First-principles data

V_O defect in the interface region of a-La2O3 on a-SiO2, 1.2 Å into the amorphous SiO2 from interface 1, total charge 0, reaction: Si-Si + a free H atom → Si• + H-Si, or a bridge of H / LC-ωPBE (remark: one path at one site in one model; not checked against measurements) / initial-state energy relative to the neutral site and a free H atom: -0.02 eV / transition-state energy relative to the neutral site plus a free H atom: 0.06 eV / relative energy of the final state, neutral site plus free H atom as reference: -1.22 eV